Calculated properties

Crystal & System & Method & Remark & Result \\
\hline
Ga2O3 with an amorphous structure & Ga atom (bonded to 5 O; 3.81 Å from the defect) at an O vacancy holding two H (charge +2; as one H on metal and a hydroxyl; the missing O was bonded to 3 Ga; nearest metals Ga at 1.8 Å, Ga at 1.9 Å, Ga at 2.4 Å, Ga at 3.1 Å and Ga at 3.5 Å) & HSE06 on r2SCAN geometries & such values missed their lab check; a learned potential made the glass & C_Q (e²qQ/h) of ⁷¹Ga 15.7 MHz \\
amorphous InGaZnO4 & Ga atom (bonded to 4 O at 1.81 to 1.91 Å), defect-free, quenched sample 8 & r2SCAN with semicore states & such values missed their lab check; a learned potential made the glass & C_Q (e²qQ/h) of ⁷¹Ga -21.8 MHz \\
non-crystalline In–Ga–Zn oxide with [In]:[Ga]:[Zn] = 2:1:1 & Ga atom (bonded to 4 O at 1.84 to 1.89 Å), sample 6, generated by quenching, no defect introduced & r2SCAN meta-GGA & such values missed their lab check; a learned potential made the glass & C_Q (e²qQ/h) of ⁷¹Ga -11.9 MHz; EFG asymmetry parameter η 0.69 \\
non-crystalline In–Ga–Zn oxide with [In]:[Ga]:[Zn] = 3:1:1 & Ga atom (bonded to 5 O at 1.92 to 2.06 Å), sample 2, generated by quenching, no defect introduced & r2SCAN with semicore states & such values missed their lab check; a learned potential made the glass & C_Q (e²qQ/h) of ⁷¹Ga 10.6 MHz \\
non-crystalline In–Ga–Zn oxide with [In]:[Ga]:[Zn] = 5:1:3 & Ga atom (bonded to 4 O; 3.18 Å from the defect) at an O vacancy holding one H (charge +1; as H on metal; the missing O was bonded to 1 Ga and 2 Zn; nearest metals Ga at 1.9 Å, Zn at 2.0 Å, Zn at 2.3 Å, In at 3.0 Å and Ga at 3.4 Å) & HSE06 on r2SCAN geometries & such values missed their lab check; a learned potential made the glass & C_Q (e²qQ/h) of ⁷¹Ga -12.7 MHz \\
amorphous Ga-Zn-O with Ga:Zn = 5:1 & Ga atom (neighbours O at 1.88, 1.88, 1.90 and 2.28 Å; H at 1.61 Å; nearest metal Ga at 2.97 Å; 1.61 Å from the defect) at an O vacancy holding one H (charge +1; as H on metal; the missing O was bonded to 3 Ga; nearest metals Ga at 1.8 Å, Ga at 2.2 Å, Ga at 2.4 Å, Ga at 3.3 Å and Ga at 3.5 Å) & r2SCAN meta-GGA & such values missed their lab check; a learned potential made the glass & C_Q (e²qQ/h) of ⁷¹Ga -12.8 MHz; EFG asymmetry parameter η 0.51 \\
amorphous Ga-Zn oxide (Ga:Zn = 1:2) & Ga atom (with a share of the trapped electrons; neighbours O at 1.90, 1.92 and 1.94 Å; nearest metal Ga at 2.55 Å; 2.93 Å from the defect) at interstitial H (charge -1; as a hydroxyl; nearest metals Zn at 2.5 Å, Zn at 2.7 Å, Zn at 2.8 Å, Ga at 2.9 Å and Ga at 3.0 Å) & HSE06 on r2SCAN geometries & such values missed their lab check; a learned potential made the glass; it may ionize in a larger cell; metals trap two of the electrons, and in HSE06 such forms are almost never as stable as charge +1 & C_Q (e²qQ/h) of ⁷¹Ga -18.6 MHz; EFG asymmetry parameter η 0.46 \\
non-crystalline In–Ga–Zn oxide with [In]:[Ga]:[Zn] = 1:1:4 & Ga atom (bonded to 5 O; 3.89 Å from the defect) at an O vacancy holding one H (charge -1; as H on metal; the missing O was bonded to 1 In and 3 Zn; nearest metals Ga at 1.5 Å, In at 1.8 Å, Zn at 2.5 Å, Zn at 2.6 Å and Zn at 3.3 Å) & HSE06 on r2SCAN geometries & such values missed their lab check; a learned potential made the glass; metals trap two of the electrons, and in HSE06 such forms are almost never as stable as charge +1 & C_Q (e²qQ/h) of ⁷¹Ga -16.4 MHz \\
amorphous In-Ga oxide (In:Ga = 2:1) & Ga atom (bonded to 4 O; 2.28 Å from the defect) at interstitial H (charge -1; as H on metal; nearest metals In at 1.8 Å, In at 2.2 Å, Ga at 2.3 Å, In at 2.6 Å and Ga at 3.5 Å) & HSE06 on r2SCAN geometries & such values missed their lab check; a learned potential made the glass; usually not the lowest form at this charge & C_Q (e²qQ/h) of ⁷¹Ga 34.7 MHz \\
amorphous In-Ga-O with In:Ga = 1:5 & Ga atom (bonded to 4 O; 3.11 Å from the defect) at interstitial H (charge -1; as H on metal; nearest metals Ga at 1.6 Å, Ga at 2.6 Å, Ga at 3.1 Å, Ga at 3.2 Å and Ga at 3.3 Å) & HSE06 on r2SCAN geometries & such values missed their lab check; a learned potential made the glass; usually not the lowest form at this charge & C_Q (e²qQ/h) of ⁷¹Ga -10.5 MHz \\
non-crystalline In–Ga–Zn oxide with [In]:[Ga]:[Zn] = 1:1:2 & Ga atom (bonded to 4 O at 1.82 to 1.89 Å), sample 2, generated by quenching, no defect introduced & r2SCAN with semicore states & such values missed their lab check; a learned potential made the glass & C_Q (e²qQ/h) of ⁷¹Ga -13.7 MHz \\
non-crystalline In–Ga–Zn oxide with [In]:[Ga]:[Zn] = 1:3:6 & Ga atom (bonded to 4 O; 2.94 Å from the defect) at interstitial H (charge -1; as H on metal; nearest metals Ga at 1.6 Å, In at 2.4 Å, Zn at 2.9 Å, Ga at 2.9 Å and Ga at 3.0 Å) & r2SCAN meta-GGA & such values missed their lab check; a learned potential made the glass; usually not the lowest form at this charge & C_Q (e²qQ/h) of ⁷¹Ga 15.7 MHz; EFG asymmetry parameter η 0.14 \\
amorphous Ga-Zn oxide (Ga:Zn = 2:1) & Ga atom (bonded to 5 O; 2.52 Å from the defect) at an O vacancy (charge +2; the missing O was bonded to 3 Ga; nearest metals Ga at 2.4 Å, Ga at 2.5 Å, Ga at 2.6 Å, Ga at 2.8 Å and Zn at 3.0 Å) & HSE06 on r2SCAN geometries & such values missed their lab check; a learned potential made the glass; includes a lasting rearrangement of the glass & C_Q (e²qQ/h) of ⁷¹Ga 25.6 MHz \\
non-crystalline In–Ga–Zn oxide with [In]:[Ga]:[Zn] = 10:1:1 & Ga atom (bonded to 5 O; 2.38 Å from the defect) at interstitial H (charge -1; as a hydroxyl; nearest metals Zn at 2.3 Å, Ga at 2.4 Å, In at 2.6 Å, In at 2.6 Å and In at 2.9 Å) & HSE06 on r2SCAN geometries & such values missed their lab check; a learned potential made the glass; it may ionize in a larger cell; metals trap two of the electrons, and in HSE06 such forms are almost never as stable as charge +1; includes a lasting rearrangement of the glass & C_Q (e²qQ/h) of ⁷¹Ga -8.9 MHz \\
non-crystalline In–Ga–Zn oxide with [In]:[Ga]:[Zn] = 1:3:2 & Ga atom (bonded to 4 O; 3.81 Å from the defect) at an O vacancy (charge +2; the missing O was bonded to 1 In and 2 Ga; nearest metals Ga at 2.3 Å, In at 2.3 Å, Ga at 2.8 Å, Ga at 3.2 Å and Ga at 3.2 Å) & LAK on r2SCAN geometries & such values missed their lab check; a learned potential made the glass; the sign means little, as η is near 1 & C_Q (e²qQ/h) of ⁷¹Ga 18.3 MHz \\
non-crystalline In–Ga–Zn oxide with [In]:[Ga]:[Zn] = 2:2:1 & Ga atom (bonded to 5 O at 1.86 to 2.06 Å) (the 3rd highest in coupling of 3 such), sample 5, generated by quenching, no defect introduced & LAK on r2SCAN geometries & such values missed their lab check; a learned potential made the glass; the sign means little, as η is near 1 & C_Q (e²qQ/h) of ⁷¹Ga -12.7 MHz \\
non-crystalline In–Ga–Zn oxide with [In]:[Ga]:[Zn] = 2:1:2 & Ga atom (bonded to 4 O; 2.35 Å from the defect) at interstitial H (charge +1; as a hydroxyl; nearest metals Ga at 2.3 Å, Ga at 2.3 Å, Zn at 2.7 Å, In at 2.8 Å and Zn at 3.0 Å) & HSE06 on r2SCAN geometries & such values missed their lab check; a learned potential made the glass; the sign means little, as η is near 1 & C_Q (e²qQ/h) of ⁷¹Ga -15.4 MHz \\
non-crystalline In–Ga–Zn oxide with [In]:[Ga]:[Zn] = 3:1:2 & Ga atom (bonded to 4 O at 1.84 to 1.91 Å), sample 3, generated by quenching, no defect introduced & HSE06 on r2SCAN geometries & such values missed their lab check; a learned potential made the glass; the sign means little, as η is near 1 & C_Q (e²qQ/h) of ⁷¹Ga -15.4 MHz \\